DFT results

zinc-blende Si$_{0.5}$Ge$_{0.5}$, $\mathrm{Pt_{Si}}$ defect, an ordered alloy, charge +1, spin 1/2, about C3v symmetry, nucleus: Pt with 4 Ge at 2.42 to 2.43 Å, part of the defect and with the most spin
functional: DD-PBE0 on HSE06 geometries
remark: transition-metal guests' couplings missed their lab check; sensitive to the k-mesh; much of the isotropic part may be the PAW potential's error; the orbital term is left out, and may be large
isotropic ¹⁹⁵Pt hyperfine coupling a: -141 MHz

rutile TiO2 in P42/mnm, Pt on Ti's site, charge +2, spin 1, about C1 symmetry, nucleus: Pt with 6 O at 1.91 to 1.97 Å, part of the defect, 1.91 Å from the atom with the most spin
functional: HSE06
remark: transition-metal guests' couplings missed their lab check; much of the isotropic part may be the PAW potential's error; the orbital term is left out, and may be large
isotropic ¹⁹⁵Pt hyperfine coupling a: -482 MHz